{"compound": "Mn2Te3O8", "space_group": "C2/c, #15", "method": "r2SCAN+U", "energy of formation [eV per atom]": -1.5}
{"compound": "Cu(IO3)(OH)", "space_group": "Pnma", "method": "r2SCAN+rVV10", "energy of formation [eV per atom]": -0.6}
{"compound": "breathing pyrochlore CuInCr4S8", "method": "DFT-r2SCAN", "energy of formation [eV per atom]": -1.0}
{"compound": "marcasite LiO2", "space_group": "Pnnm", "method": "DFT-r2SCAN", "energy of formation [eV per atom]": -1.0}
{"compound": "Zr(HPO3)2", "space_group": "P-3m1, #164", "method": "r2SCAN+rVV10", "energy of formation [eV per atom]": -2.3}
{"compound": "fluorite-type SrCl2", "method": "r2SCAN+rVV10", "energy of formation [eV per atom]": -2.9, "experiment": "formation enthalpy -828.9 kJ/mol (cubic, 298 K)"}
{"compound": "MgHgTe2", "space_group": "P-4m2, #115", "method": "r2SCAN+rVV10", "energy of formation [eV per atom]": -0.6}
{"compound": "Sr4SnO6", "space_group": "R-3c", "method": "DFT-r2SCAN", "energy of formation [eV per atom]": -2.7}
{"compound": "alpha-LiNH2", "method": "DFT-r2SCAN", "energy of formation [eV per atom]": -0.6, "experiment": "formation enthalpy -179.6 kJ/mol, or -0.4654 eV/atom"}
{"compound": "Y2HfO5", "space_group": "Cmcm", "method": "DFT-r2SCAN", "energy of formation [eV per atom]": -3.8}
{"compound": "Ba2As", "space_group": "I4/mmm", "method": "r2SCAN+rVV10", "energy of formation [eV per atom]": -1.1}
{"compound": "CdGaSbTe", "space_group": "R3m", "method": "r2SCAN+rVV10", "energy of formation [eV per atom]": -0.3}
{"compound": "MnO(SeO4)", "space_group": "C2/c", "method": "r2SCAN+U", "energy of formation [eV per atom]": -1.1}
{"compound": "olivine-type NiPO4", "method": "r2SCAN+U", "energy of formation [eV per atom]": -1.8}
{"compound": "InSbSe4", "space_group": "P2/m, #10", "method": "r2SCAN+rVV10", "energy of formation [eV per atom]": -0.3}
{"compound": "Sr2ScWO6", "space_group": "R-3, #148", "method": "r2SCAN+U", "energy of formation [eV per atom]": -3.2}
{"compound": "SrCaS2", "space_group": "R-3m, #166", "method": "r2SCAN+rVV10", "energy of formation [eV per atom]": -2.5}
{"compound": "InSb2S4Cl", "space_group": "C2/m, #12", "method": "r2SCAN+rVV10", "energy of formation [eV per atom]": -0.6}
{"compound": "orthorhombic Tb2TiO5", "method": "DFT-r2SCAN", "energy of formation [eV per atom]": -3.8}
{"compound": "Ba4Co3NbO12", "space_group": "P1", "method": "r2SCAN+U", "energy of formation [eV per atom]": -2.4}
{"compound": "Y3ScO6", "space_group": "Cmc2_1, #36", "method": "DFT-r2SCAN", "energy of formation [eV per atom]": -3.8}
{"compound": "ScAl(BO3)2", "space_group": "R-3, #148", "method": "DFT-r2SCAN", "energy of formation [eV per atom]": -3.1}
{"compound": "monoclinic RbTaO3", "method": "DFT-r2SCAN", "energy of formation [eV per atom]": -2.9}
{"compound": "Sb2O(SO4)2", "space_group": "P4_12_12, #92", "method": "DFT-r2SCAN", "energy of formation [eV per atom]": -1.4}